Q: What does RPBE on r²SCAN geometries give for dissolved Mn in NbSi2 in P6222 (rich limits set by the pure elements or spontaneous vacancies, ignoring other compounds) (remark: the same calculation in r2SCAN missed its lab check; this route is in doubt)?
A: The Q (V_Nb mechanism, equilibrium, Nb-rich, from the most stable site) is 8.92 eV and the activation energy for Nb-vacancy-mediated diffusion at equilibrium under Si-rich conditions, referenced to the most stable site is 6.36 eV.